Calculated properties

4H-SiC (P63mc), Pd on Si's site, 4H polytype, charge -1, spin 3/2, on the hexagonal site of Si, about C3v symmetry, nucleus: Si with 4 C at 1.83 to 1.90 Å, 3.09 Å from the atom with the most spin, mean of 6 alike | PBEsol on HSE06 geometries (remark: the isotropic part lacks core polarization) | isotropic part of the ²⁹Si hyperfine tensor: -1.24 MHz | axial component b of the ²⁹Si hyperfine tensor (A∥ = a + 2b): -0.27 MHz
diamond cubic Si, nearest-neighbor Au_Si–Ga_Si pair, charge 0, spin 1, about C3v symmetry, nucleus: Si with 4 Si at 2.35 to 2.36 Å, 7.72 Å from the atom with the most spin, mean of 6 alike | DD-PBE0 on HSE06 geometries (remark: the ground state is unsure; the isotropic part lacks core polarization) | isotropic part of the ²⁹Si hyperfine tensor: -2.91 MHz | axial component b of the ²⁹Si hyperfine tensor (A∥ = a + 2b): -0.99 MHz